| formula | space group | theory | density of states N(E) averaged over approximately EF ± 0.4 eV [states/eV per atom] |
|---|---|---|---|
| W₂NbTaS₈ | P3m1 | rVV10 | 0.359 |